Simulation summary

Formula; Space group; Case; Method; Near-Fermi-level density of states (DOS, window half-width ≈ 0.4 eV) [states/eV per atom]
Fe2AgS3; Cmce; N substituting for S (4-fold site), 1 in 12; HSE06; 0.247
Ga4AuRh3La2; P-4m2, #115; neutral H interstitial, 30-atom host supercell; r²SCAN+SOC; 0.654